Calculated properties

According to harmonic transition-state theory on optB88-vdW//rev-vdW-DF2, the reaction RuCp2* → Ru(Cp)* + (Cp)* on Ru(10-15) precovered with 1.8 (Cp) per nm² (1.69 nm² cell) (remark: the same calculation in rev-vdW-DF2 missed its lab check on clean surfaces' barriers; an adsorbate's ring lies on the surface, and has nearly left its metal; may be too fast, as any rise to the separated fragments isn't counted) has a log10(kf/s⁻¹) at 200 °C of 11.8, a log10(kf/s⁻¹) at 300 °C of 12.0 and a log10(kf/s⁻¹) at 400 °C of 12.3.